Calculated properties

| Compound | Space group | Case | Method | Remark | Result |
|---|---|---|---|---|---|
| monoclinic zirconium dioxide | P2₁/c | tellurium incorporated on the oxygen sublattice (Te_{O}), charge -1, spin 1/2, on the O site with 3 Zr at a mean 2.09 Å, about C1 symmetry, nucleus: Zr with 7 O at 2.04 to 2.30 Å, 3.07 Å from the atom with the most spin | r²SCAN on HSE06 geometries | not checked against measurements | ⁹¹Zr quadrupole coupling constant CQ 4.63 MHz |
| trimolybdenum silicide | Pm3̄n | copper impurity atoms dissolved, rich limits from the elemental reference phases or the onset of spontaneous vacancy formation, neglecting secondary compound phases | optB86b-vdW on r²SCAN geometries | not checked against measurements | equilibrium interstitial diffusion activation energy Q in the Mo-rich limit, measured from its lowest-energy site 5.87 eV; equilibrium interstitial diffusion activation energy Q in the Si-rich limit, measured from its lowest-energy site 4.65 eV |
| the reaction Mo(CH2CHCH2)Cp(CO)2* → Mo(cyclo[CCHCHCHCH])(CH2CHCH2)(CO)2* + H* on Mo(321) | - | - | optB88-vdW//rev-vdW-DF2 | the same calculation in rev-vdW-DF2 missed its lab check; an adsorbate's ring lies on the surface, and has nearly left its metal | activation energy from the adsorbed reactant 1.02 eV |
| tungsten diselenide | - | primary Se recoil, 2H phase, one run with a 46.9 eV PKA bonded to 3 W atoms, 150-atom cell at 0 K, r2SCAN+rVV10 lattice constants, PKA launched ~3° off [0001̄] and 128° from the vector to a bonded neighbour, aimed 0.2 Å wide of the W atom 4.9 Å in front | RPBE on r²SCAN geometries | not checked against measurements | trajectory's peak potential energy above that of the defect-free crystal 32.22 eV |
| Hf on Ru's site in amorphous Ru50Ti50 | - | mean over sites | PBEsol on r²SCAN geometries | the same calculation in r2SCAN missed its lab check; a learned potential made the glass; some hops end in hardly any well; only 2 sites gave a value; sites were chosen for an easy hop of the host's atom | ΔEa vs Ru self-diffusion, vacancy hop (barrier difference − binding) -0.20 eV |
| CdF₂ surface with (111) orientation | - | reaction Cd* + 2 F* + HI(g) → Cd vacancy + CdFI(g) + HF(g) at a top Cd atom (originally bonded to 7 F), surface unit cell of 1.50 nm² | RPBE//r²SCAN+rVV10 | r2SCAN+rVV10 missed its lab check on which materials etch | overall ΔE per removed atom 1.22 eV |
| a-In–Ga–Zn–O with cation ratio In:Ga:Zn = 1:3:6 | - | O atom (bonded to 1 In, 1 Ga and 2 Zn; 2.83 Å from the defect) at interstitial H (charge -1; as H on metal; nearest metals Zn at 1.6 Å, Zn at 1.9 Å, Zn at 2.7 Å, Ga at 2.9 Å and Zn at 3.3 Å) | r2SCAN | not checked against measurements; a learned potential made the glass; usually not the lowest form at this charge; includes a lasting rearrangement of the glass; without the cell's charged background, about 0.2 eV higher per unit of positive charge; with the core hole its sign may differ | initial-state ΔBE(O 1s) vs. the O mean in the defect-free film 0.36 eV; initial-state O 1s core-level shift (CLS) from the same atom's binding energy in the pristine structure 0.21 eV |
| amorphous InGaO_x (In/Ga = 1/5) | - | O atom (of a hydroxyl; neighbours Ga at 1.95 Å (which has 5 O), In at 2.20 Å (6 O); H at 0.969 Å; 0.97 Å from the defect) at interstitial H (charge -1; as a hydroxyl; nearest metals Ga at 2.5 Å, In at 2.7 Å, Ga at 2.7 Å, Ga at 2.9 Å and Ga at 2.9 Å) | r2SCAN | not checked against measurements; a learned potential made the glass; metals trap two of the electrons, and in HSE06 such forms are almost never as stable as charge +1; without the cell's charged background, about 0.2 eV higher per unit of positive charge; with the core hole its sign may differ | initial-state ΔBE(O 1s) vs. the O mean in the defect-free film 0.27 eV; initial-state O 1s core-level shift (CLS) from the same atom's binding energy in the pristine structure 0.70 eV |
| monoclinic (P21/c) HfO2 with Y on 12.5% of the cation sites and compensating vacancies on 3.12% of the O sites | - | clamped to the polar phase's (001) plane at 0% biaxial strain, in its own lowest orientation, one quasi-random Hf28Y4O62 cell | HSE06 on r²SCAN+rVV10 geometries | not checked against measurements | HOMO energy relative to the polar Pca2_1 film, anion-aligned -0.06 eV; CBM position referenced to the CBM of the polar Pca21 film, using anion alignment -0.16 eV |
| Nb(110) slab, initially bare, with O surface coverage of 3.3 atoms per square nanometre | - | removal of one surface atom as NbO2(g), surface unit cell of 0.92 nm² | rev-vdW-DF2//r²SCAN+rVV10 | not checked against measurements; an upper bound | ΔE_removal at the most favorable site found, with any ligands drawn from the surface 9.09 eV |
| Ru(0001), with a quarter layer of O in hcp hollows (2×2) | - | surface Ru atom (bonded to O and 9 Ru, and to O of the adsorbate; 1.1 Å below the adsorbate-free surface's top heavy atom) beside intact adsorbed Si(nPr)(OMe)3, coverage 0.57 per nm² | PBEsol ΔSCF on r²SCAN+rVV10 geometries | its lab check passed, but had no case like this | EB(Ru 3d5/2) (EF = 0, calibrated to one experimental line) 280.17 eV; EB(Ru 3d5/2) − EB(substrate Ru 3d5/2) 0.18 eV |
| the second intermediate in the aqueous cleavage of the Si-N bond of Si(OH)3-N(SiH3)2 (a cluster model of silicon nitride) by H2O2 (keeping its O-O bond) | - | 3 further explicit waters, etchant at 1 mol/L, associative path; at this point: adduct | B3LYP-D4/C-PCM | - | length of the Si–N bond to the leaving group 2.038 Å |
| Zn-doped SiGe (F-43m, 3.7×10²⁰ cm⁻³, 1.56% of Si sites substituted) | - | ordered alloy, neutral dopants in a periodic supercell, undoped r2SCAN lattice parameters, without SOC | LAK on r²SCAN geometries | the same calculation in HSE06 missed its lab check | calculated ΔEg on doping (host-like band edges) -0.176 eV |
| the aqueous cleavage of the Ta-N bond of TaO(OH)2-NHTaO(OH)2 (a cluster model of the oxidised surface of a nitride of Ta) by F⁻ | - | 3 further explicit waters, etchant at 1 mol/L, a path on which the metal first binds the new group | PBE0-D3(BJ)/SMD//B3LYP-D4 | this method missed its lab check; the metal has fewer neighbors than in many solids, so may react far more easily than its film; the metal may hold too few waters; ωB97M-V's barriers on metals are below measured ones; forms with a further bridge, which can be much lower, were left out | Δ‡G at 25 °C (greatest increase from the reactants or any preceding local minimum) 36.2 kJ mol⁻¹; common logarithm of the transition-state theory (TST) rate per bond per second in 1 molar etchant at 25 °C 6.5 |
| gaseous ZnCl2(NMe3) | - | name: dichloro(trimethylamine)zinc | binary-encounter-Bethe (BEB) theory on G0W0 levels//ωB97X-D3(BJ) | not checked against measurements | total EI cross section (12 eV) 0.623 Å²; total EI cross section (15 eV) 2.73 Å²; total EI cross section (20 eV) 6.96 Å²; total EI cross section (30 eV) 13.2 Å²; total EI cross section (50 eV) 18.6 Å²; total EI cross section (70 eV) 19.9 Å² |
| symmetrically dimerized bare diamond(100)(2×1) surface | - | O atom (bonded to H and C; donating an H bond to O) of intact adsorbed acetylacetone (enol), adsorbed at an areal density of 0.99/nm² | PBEsol ΔSCF on r²SCAN+rVV10 geometries | not checked against measurements; at best metastable, as a reacted form is lower | core-electron binding-energy shift of O 1s relative to O bonded to H and C in Hacac vapour -1.28 eV |
| Ga7AlAs8 | F-43m | Ba on Ga's site, an ordered alloy, on the 24g site with 4 As neighbours at a mean 2.46 Å | DD-RSH-CAM | this method missed its lab check on levels | full width at half maximum of the emission band at room temperature for electron capture at charge 0 0.31 eV |
| HZO | Pc | titanium incorporated on the hafnium sublattice (Ti_{Hf}), total spin moment of 1 μB in the -1 charge state and 2 μB in the -2 charge state | r2SCAN | the host also self-traps holes; such values missed their lab check | emission FWHM at 0 K for hole capture in charge state -2 0.51 eV |
| F_Se point defect in unsupported puckered 2D SnSe | - | - | dielectric-dependent range-separated hybrid r²SCAN | a charge is only barely stable | most stable charge state for EF at midgap 1 e; most positive stable charge state 1 e; minimum stable defect charge q_min -2 e |
| amorphous GaZnO_x (Ga/Zn = 5/1) | - | O atom (bonded to 3 Ga; 3.59 Å from the defect) at interstitial H (charge +1; as a hydroxyl; nearest metals Ga at 2.3 Å, Ga at 2.8 Å, Ga at 2.9 Å, Zn at 2.9 Å and Ga at 3.1 Å) | r2SCAN | not checked against measurements; a learned potential made the glass; without the cell's charged background, about 0.2 eV higher per unit of positive charge; with the core hole its sign may differ | initial-state ΔBE(O 1s) vs. the O mean in the defect-free film -0.27 eV; initial-state O 1s core-level shift (CLS) from the same atom's binding energy in the pristine structure -0.14 eV |
| amorphous InGaO_x (In/Ga = 2/1) | - | O atom (bonded to 3 In and 1 Ga; 2.58 Å from the defect) at an O vacancy holding one H (charge +1; as H on metal; the missing O was bonded to 2 In and 1 Ga; nearest metals Ga at 1.9 Å, In at 2.1 Å, In at 2.4 Å, Ga at 3.0 Å and In at 3.1 Å) | r2SCAN | such values missed their lab check; a learned potential made the glass | NQCC C_Q for ¹⁷O 1.74 MHz; η (EFG) 0.77 |
| S/W(211) (single adatom) | - | - | transition-state theory on r²SCAN+rVV10 with PBEsol's prefactor | this method missed its lab check on barriers; the program warned about an electronic state; the slab's magnetism may be an artefact | single-path hopping rate in the second most favourable direction at 25 °C 160000 s⁻¹; single-path hopping rate in the second most favourable direction at 100 °C 5.7e+06 s⁻¹; single-path hopping rate in the second most favourable direction at 250 °C 3.4e+08 s⁻¹; single-path hopping rate in the second most favourable direction at 400 °C 3.2e+09 s⁻¹ |
| β-Si₃N₄(0001) slab terminated by 6.0 NH₂ and 6.0 NH per square nanometer of surface | - | C atom (in a molecule with no bond to the surface; bonded to 2 H and 2 C) of intact adsorbed (3-aminopropyl)triethoxysilane, adsorbed at an areal density of 0.67/nm² | PBEsol ΔSCF on r²SCAN+rVV10 geometries | its lab check passed, but had no case like this | C 1s binding energy (referenced to the vacuum level of the adsorbate-free surface, calibrated to one measured line) 289.36 eV |
| ruthenium monosilicide | Pm3̄m | vacancy-mediated yttrium diffusion, replacing ruthenium, with a ruthenium-site vacancy as its partner | RPBE on r²SCAN geometries | not checked against measurements; an upper bound; activation energies built on it missed their lab check | migration barrier in all three dimensions 2.96 eV; energy of the highest solute–vacancy exchange transition state above the lowest-energy solute–vacancy pair 1.88 eV |